SnCdSSe [P6̄m2] | rev-vdW-DF2 | incompressibility: 58 GPa
Ba2Zn2SiGe [P-6m2] | HSE06 | incompressibility: 45 GPa
CuAuSrGe₂ [I4̄m2] | HSE12 | incompressibility: 79 GPa
ordered Cd₀.₂Zn₀.₈Se₀.₂Te₀.₈ [Imm2] | LDA | incompressibility: 56 GPa
Al₆P₂As₃Sb [P4̄m2] | PBEsol | incompressibility: 73 GPa
SrCdC2N4 [R-3m], 1 + 1 superlattice | PET-OMat-S (machine-learned potential) | incompressibility: 67 GPa
HfGaZn [Imma] | PET-OMat-S (machine-learned potential) | incompressibility: 112 GPa
AgCuGeSeTe₂ [P2₁] | PET-OMat-S (machine-learned potential) | incompressibility: 46 GPa
SrRbH₂F [P4/mmm] | LDA | incompressibility: 31 GPa
ordered Cd₁.₅Hg₀.₅BeTe₃ [P3m1] | SevenNet-0+D3(BJ) (machine-learned potential) | incompressibility: 47 GPa
ordered Zn₂Ta₀.₅Nb₀.₅N₃ [C2] | PBEsol | incompressibility: 167 GPa
ordered Si₀.₅Ge₀.₂₅Sn₀.₂₅ [P4̄m2] | PET-OMAD-S (machine-learned potential) | incompressibility: 66 GPa
ordered Cd₀.₂Mg₀.₆Zn₀.₂S₀.₄Te₀.₆ [Cm] | PET-OMAD-S+D3(BJ) (machine-learned potential) | incompressibility: 49 GPa
ZnBeSeTe [P3m1] | PBEsol | incompressibility: 63 GPa
CuPdLaCa [F4̄3m] | HSE06 | incompressibility: 54 GPa
CuSiSO₂ [Pmc2₁] | HSE06+D3(BJ) (remark: doubtful) | incompressibility: 44 GPa